Calculated properties

optB88-vdW//rev-vdW-DF2 run on reaction Ru(dmpd)* + O* → Ru(CH3C(CH2)CC(CH2)CH3)* + OH* on Ru(10-11), dmpd: 2,4-dimethylpentadienyl (remark: the same calculation in rev-vdW-DF2 missed its lab check) finished: activation energy relative to the separately adsorbed reactants = 1.75 eV
rev-vdW-DF2 run on Langmuir–Hinshelwood step cyclo[CCHCHCHCHCH](a) + O(a) → cyclo[CCCHCHCHCH](a) + OH(a) over Mo(321) (remark: this method missed its lab check) finished: activation energy relative to the separately adsorbed reactants = 1.16 eV
RPBE//rev-vdW-DF2 run on the reaction hfac* + H2O* → Hhfac* + OH* on Rh(111), Hhfac: hexafluoroacetylacetone (enol), hfac: hexafluoroacetylacetonate (remark: the saddle is mainly another motion than the bond's breaking) finished: activation energy relative to the separately adsorbed reactants = 0.34 eV
r²SCAN+rVV10//rev-vdW-DF2 run on reaction Ir(EtCp)(chd)* + H* → Ir(chd)* + EtCpH* on Ir(111), EtCpH: 1-ethylcyclopentadiene, chd: 1,3-cyclohexadiene (remark: the same calculation in rev-vdW-DF2 missed its lab check; the path may rise further; only an estimate, as no saddle converged) finished: activation energy relative to the separately adsorbed reactants = 1.53 eV